DFT results

inverse trirutile Cr2WO6 (P4_2/mnm) by r2SCAN+U → highest mode slope 3.9 cm-1/GPa, highest mode Gruneisen parameter 1.05, least Gruneisen parameter of modes from 50 cm-1 -4.8, bulk modulus 233 GPa
CoNi8 (I4/mmm) by r2SCAN meta-GGA → highest mode slope 2.5 cm-1/GPa, highest mode Gruneisen parameter 1.99, least Gruneisen parameter of modes from 50 cm-1 1.52, bulk modulus 224 GPa
Ag7In (Fm-3m) by r2SCAN meta-GGA → highest mode slope 4.3 cm-1/GPa, highest mode Gruneisen parameter 2.60, least Gruneisen parameter of modes from 50 cm-1 2.1, bulk modulus 100 GPa
Zr2S3 (C2/m) by r2SCAN meta-GGA → highest mode slope 6.1 cm-1/GPa, highest mode Gruneisen parameter 1.34, least Gruneisen parameter of modes from 50 cm-1 0.74, bulk modulus 84 GPa
CoPt7 (Fm-3m) by r2SCAN meta-GGA → highest mode slope 2.1 cm-1/GPa, highest mode Gruneisen parameter 2.60, least Gruneisen parameter of modes from 50 cm-1 1.9, bulk modulus 257 GPa
ScRhSi2 (Pnma) by r2SCAN meta-GGA → highest mode slope 4.2 cm-1/GPa, highest mode Gruneisen parameter 1.51, least Gruneisen parameter of modes from 50 cm-1 1.06, bulk modulus 150 GPa
SrCu2Ge2 (I4/mmm) by r2SCAN meta-GGA → highest mode slope 4.4 cm-1/GPa, highest mode Gruneisen parameter 1.75, least Gruneisen parameter of modes from 50 cm-1 1.65, bulk modulus 80 GPa
Bi2Sb2S3 (R-3m) by r2SCAN+rVV10 → highest mode slope 1.4 cm-1/GPa, highest mode Gruneisen parameter 0.16, least Gruneisen parameter of modes from 50 cm-1 -0.33, bulk modulus 29 GPa